First-principles data

crystal  functional  P-H distance in the transition state (breaking bond) [Å]  magnitude of the transition state's imaginary frequency (rigid slab) [cm-1]  net Bader charge on the adsorbate in the transition state [e]  zero-point correction to the forward barrier [eV]
elementary step PH₂* + * → PH* + H* on tetragonal MoSi₂(112) with Si termination  rev-vdW-DF2  1.80  505  -0.69  -0.08